Within PBEsol, Mn incorporated on the Mo sublattice (Mn_Mo) in D019 Co3Mo (site fraction 1/6) is found to have a cell parameter a of 5.013 Å, a c-axis length of 4.012 Å, a mean dopant-site bond length (CN = 12) of 2.478 Å and a relative change in volume per atom of -1.295 %.
tetragonal PtMn2Cr in #123 was studied in r2SCAN (remark: doubtful: the cell may not be fully relaxed), where its cell parameter a equals 3.948 Å and its c-axis length equals 3.691 Å.
Within PBEsol, rhombohedral AlIrFeMn in #160 (remark: doubtful) is found to have a cell parameter a of 4.115 Å and a c-axis length of 10.10 Å.
MnRu4FeGa2 in P4/mmm was studied in r2SCAN, where its cell parameter a equals 4.210 Å and its c-axis length equals 5.957 Å.